Calculated properties

According to r²SCAN ΔSCF on r²SCAN+rVV10 geometries, a surface Co atom (bonded to 7 Si, and to Si of the adsorbate; 0.5 Å below the adsorbate-free surface's top heavy atom) beside reacted SiH4 (split into SiH3 (on Co) and H (on Co and Si)) on (111)-oriented CoSi₂ with a bare surface ending in the atomic planes Si, Co, Si (adsorbed at an areal density of 0.91/nm²) (remark: its lab check passed, but had no case like this; its calibration, in a metal, may not carry over; other products may be lower) has a core-level Co 2p3/2 binding energy (from the Fermi level, calibrated to one measured line) of 778.54 eV.
According to r²SCAN ΔSCF on r²SCAN+rVV10 geometries, a surface Co atom (bonded to 9 Co, and to Cl of the adsorbate; 0.1 Å above the adsorbate-free surface's top heavy atom; one of 7 alike) beside the adsorbed product of the step MoOCl4 → MoOCl3* + Cl* on uncovered (0001) face of cobalt (adsorbed at an areal density of 1.19/nm²) (remark: its lab check passed, but had no case like this; its calibration, in a metal, may not carry over; the product may have lower forms; about the mean of a spin-split line) has a core-level Co 2p3/2 binding energy (from the Fermi level, calibrated to one measured line) of 778.25 eV.